DFT results

ScIn2AlN4 (P2/m) was studied in DFT (PBEsol), where its hole mass (harmonic mean over directions) equals 0.449 m_e, its shear modulus (Hill average) equals 117.7 GPa, its Young's modulus (Hill average) equals 295.9 GPa, its Poisson's ratio (Hill average) equals 0.257 and its longitudinal speed of sound in a polycrystal equals 7.373 km/s.

Within MACE-MPA-0 (machine-learned potential), Ti₃AsN₂ (P6₃/mmc) is found to have a volume of 11.8 Å³ per atom.

Sr₂AuSb (Fm3̄m) was studied in PET-OMat-S (machine-learned potential), where its volume equals 31.1 Å³ per atom.

Within HSE06 hybrid DFT, CaZn₄SeTe₄ (Imm2) is found to have a calculated smallest direct gap of 2.044 eV.